Computed values

Task: estimate the SG4 result for HfN₆Zr₅ in P-6m2, No. 187.
Answer: electronic density of states near the Fermi level (within about 0.4 eV) 0.256 states/eV per atom

Q: What does r2SCAN give for Ir₉Sc₂Zr in P4/mmm, No. 123?
A: The electronic density of states near the Fermi level (within about 0.4 eV) is 0.844 states/eV per atom.

Q: What does optB86b-vdW give for a neutral iron antisite on the gallium site (Fe_Ga) in Fe₂GaNi inverse Heusler alloy (calculated in a cell of 32 atoms)?
A: The electronic density of states near the Fermi level (within about 0.4 eV) is 0.747 states/eV per atom, the spin polarisation in the vicinity of the Fermi level is -30.39 %, the net spin magnetic moment per cell is 41.28 μB and the maximum atom-resolved spin moment is 2.675 μB.

Q: What does N12 give for aluminum-site cobalt (Co_Al) in AlHf₃N in Cmcm, No. 63 (site fraction 1/6) (remark: doubtful: the cell isn't fully relaxed)?
A: The electronic density of states near the Fermi level (within about 0.4 eV) is 0.560 states/eV per atom.

Task: estimate the v2-sregTM result for Hf substituting for Co in Co in Fm-3m (12.5% Hf).
Answer: electronic density of states near the Fermi level (within about 0.4 eV) 0.775 states/eV per atom, spin polarisation in the vicinity of the Fermi level -66.57 %, net spin magnetic moment per cell 10.26 μB and maximum atom-resolved spin moment 1.953 μB

Task: estimate the r2SCAN result for a neutral Se vacancy (next to 1 Ga and 3 Mn) in Mn3GaVSe8 in R3m (26-atom cell).
Answer: electronic density of states near the Fermi level (within about 0.4 eV) 0.364 states/eV per atom, spin polarisation in the vicinity of the Fermi level 97.18 %, net spin magnetic moment per cell 26 μB and maximum atom-resolved spin moment 3.943 μB

Task: estimate the SOGGA result for Cu₂InPd₂ in C2/m, No. 12.
Answer: electronic density of states near the Fermi level (within about 0.4 eV) 0.379 states/eV per atom

Task: estimate the r2SCAN result for C substituting for N in Zr3InN2 in P63/mmc (1 in 12).
Answer: electronic density of states near the Fermi level (within about 0.4 eV) 0.459 states/eV per atom

Task: estimate the r2SCAN result for CoGa₄La₂Ru₃ in P-4m2, No. 115.
Answer: electronic density of states near the Fermi level (within about 0.4 eV) 0.666 states/eV per atom

Task: estimate the HSE12s+SOC result for aluminum-site germanium (Ge_Al) in Al₁₂V in Im-3, No. 204 (site fraction 1/24).
Answer: electronic density of states near the Fermi level (within about 0.4 eV) 0.362 states/eV per atom

Q: What does r2SCAN+SOC give for a neutral H interstitial in Mg9InSn2 in P4/mmm (24-atom cell) (remark: doubtful)?
A: The electronic density of states near the Fermi level (within about 0.4 eV) is 0.318 states/eV per atom.

Q: What does HSE06 give for germanium-site arsenic (As_Ge) in Al₃Ca₃Ge₂Pd in P31m, No. 157 (site fraction 1/6)?
A: The electronic density of states near the Fermi level (within about 0.4 eV) is 0.248 states/eV per atom.

Task: estimate the WC result for NbNi₂Zn₃ in P4/mmm, No. 123.
Answer: electronic density of states near the Fermi level (within about 0.4 eV) 0.548 states/eV per atom

Q: What does rev-vdW-DF2 give for fluorine-site oxygen (O_F) in F₆HgNaRb₂ in Fm-3m, No. 225 (site fraction 1/24) (remark: doubtful: the cells may differ in a second way, such as a distortion that only some of them made, so their differences needn't come from the stated change)?
A: The electronic density of states near the Fermi level (within about 0.4 eV) is 0.503 states/eV per atom.

Task: estimate the HSE06 result for Mg substituting for Ni in ZrNi2Si2 in I4/mmm (1 in 10).
Answer: electronic density of states near the Fermi level (within about 0.4 eV) 0.334 states/eV per atom

Q: What does r2SCAN give for AlNb₆Sn in Pm-3, No. 200?
A: The electronic density of states near the Fermi level (within about 0.4 eV) is 1.115 states/eV per atom.

Task: estimate the PBEsol result for a neutral oxygen-site vacancy (V_O) (site 2 of 2) in CaO₈Ti₄ in R-3m, No. 166 (calculated in a cell of 26 atoms).
Answer: electronic density of states near the Fermi level (within about 0.4 eV) 0.479 states/eV per atom

Task: estimate the optB88-vdW result for a neutral Pd-on-Sn antisite (5-fold site) in Ba2ScPd4Sn3 in P-4m2 (30-atom cell).
Answer: electronic density of states near the Fermi level (within about 0.4 eV) 0.674 states/eV per atom

Q: What does LDA give for Ge₄SnSr₂Zn₃ in P-4m2, No. 115?
A: The electronic density of states near the Fermi level (within about 0.4 eV) is 0.249 states/eV per atom.

Task: estimate the vdW-DF result for germanium-site aluminum (Al_Ge) in Cu₂GeSe₃ in P31m, No. 157 (site fraction 1/6).
Answer: electronic density of states near the Fermi level (within about 0.4 eV) 0.404 states/eV per atom

Task: estimate the mBEEF result for Ag₃Au in I4/mmm, No. 139 (remark: doubtful).
Answer: electronic density of states near the Fermi level (within about 0.4 eV) 0.258 states/eV per atom

Q: What does r2SCAN give for neutral interstitial barium (Baᵢ) in BaCoSi in P4/nmm, No. 129 (calculated in a cell of 24 atoms)?
A: The electronic density of states near the Fermi level (within about 0.4 eV) is 0.583 states/eV per atom, the spin polarisation in the vicinity of the Fermi level is -4.44 % and the maximum atom-resolved spin moment is 0.388 μB.

Task: estimate the MVS result for Ba₂Ga₆PdPt in R-3m, No. 166.
Answer: electronic density of states near the Fermi level (within about 0.4 eV) 0.239 states/eV per atom

Task: estimate the r2SCAN result for platinum-site scandium (Sc_Pt) in L1₂-ordered AgPt₃ (site fraction 1/24).
Answer: electronic density of states near the Fermi level (within about 0.4 eV) 0.751 states/eV per atom

Task: estimate the WC result for VRh3 in Pm-3m.
Answer: electronic density of states near the Fermi level (within about 0.4 eV) 0.752 states/eV per atom

Q: What does r2SCAN+rVV10 give for phosphorus-site sulfur (S_P) in P₃Pd in Im-3, No. 204 (site fraction 1/24)?
A: The electronic density of states near the Fermi level (within about 0.4 eV) is 0.360 states/eV per atom.

Task: estimate the PBEsol result for molybdenum-site tantalum (Ta_Mo) (site 2 of 3) in Mo₂PtW in Amm2, No. 38 (site fraction 1/16).
Answer: electronic density of states near the Fermi level (within about 0.4 eV) 0.833 states/eV per atom

Task: estimate the r2SCAN result for Li substituting for Au in Y3Ru2Au in P4/mmm (1 in 4).
Answer: electronic density of states near the Fermi level (within about 0.4 eV) 0.497 states/eV per atom

Task: estimate the HSE06 result for C₂GaNb₄P in P-6m2, No. 187.
Answer: electronic density of states near the Fermi level (within about 0.4 eV) 0.308 states/eV per atom

Q: What does r2SCAN+SOC give for a neutral germanium-site vacancy (V_Ge) in Ge₃LaPt₆Si in P-6m2, No. 187 (calculated in a cell of 33 atoms)?
A: The electronic density of states near the Fermi level (within about 0.4 eV) is 0.398 states/eV per atom.

Q: What does HSE06 give for a neutral calcium-site vacancy (V_Ca) in CaRh₂Y in P4/mmm, No. 123 (calculated in a cell of 32 atoms)?
A: The electronic density of states near the Fermi level (within about 0.4 eV) is 0.339 states/eV per atom.

Task: estimate the HSE06 result for a neutral arsenic antisite on the zirconium site (As_Zr) (14-fold site) in As₂RhZr₆ in P31m, No. 157 (calculated in a cell of 27 atoms).
Answer: electronic density of states near the Fermi level (within about 0.4 eV) 0.530 states/eV per atom